Computed values

(bis(trimethylsilyl)amido)diethylindium adsorbed on α-cristobalite SiO2(101) with 4.9 single silanols per nm², associative (non-dissociative) adsorption at 0.61 nm⁻²; RPBE-D3//r2SCAN+rVV10 (remark: the same calculation in r2SCAN+rVV10 missed its lab check); adsorption energy (negative if bound) -1.14 eV
1-dimethylamino-2-methyl-2-propanol adsorbed on hydroxylated α-Al2O3(0001), with 15.3 bridging OH per nm², associative (non-dissociative) adsorption at 0.73 nm⁻²; HSE06-D3//r2SCAN+rVV10 (remark: not checked against measurements); adsorption energy (negative if bound) -1.12 eV
HfI4 on am-HfO2 with a surface OH concentration of 6.7×10¹⁴ cm⁻², associative (non-dissociative) adsorption at 0.84 nm⁻²; HSE06-D3//r2SCAN+rVV10 (remark: not checked against measurements; one small patch, and a learned potential made the glass); adsorption energy (negative if bound) -3.44 eV
WCl6 on the Si(100)-(2×1):Cl surface, one Cl on every dimer atom, associative (non-dissociative) adsorption at 0.85 nm⁻²; RPBE-D3//r2SCAN+rVV10 (remark: not checked against measurements); adsorption energy (negative if bound) -0.32 eV
Ru(acac)3 on Ru(0001) with 5.0 preadsorbed H atoms per nm², 1.59 nm² cell, acac: acetylacetonate; r2SCAN+rVV10//rev-vdW-DF2 (remark: the same calculation in rev-vdW-DF2 missed its lab check on clean surfaces; the search may have missed a lower arrangement of the layer); adsorption energy (negative if bound) -3.55 eV; change in adsorption energy from the clean surface (positive if weaker) 0.24 eV